Task: estimate the hybrid DFT (HSE06) result for Ga2B2As3Sb (P3m1) ((10-10) biaxial strain, ε = -1%).
Answer: atomic volume 19.0 Å^3/atom

Q: What does DFT-PBEsol give for the rhodium silicide RhSi2 (Fm-3m)?
A: The DOS near E_F (about ±0.2 eV) is 0.334 states/eV per atom, the avg. Fermi velocity v_F is 8.249 10⁵ m/s, the VRH shear modulus G is 19.36 GPa, the VRH Young's modulus is 55.99 GPa, the c11 is 186.9 GPa and the c12 is 167.2 GPa.

Task: estimate the HSEsol result for IrAgCu2Al4 intermetallic (P3m1) (+1.6% [0001] uniaxial strain).
Answer: DOS near E_F (about ±0.2 eV) 0.188 states/eV per atom

Q: What does evGW@r2SCAN give for Mg3BeZn2S6 (Cm)?
A: The calculated E_g is 5.25 eV.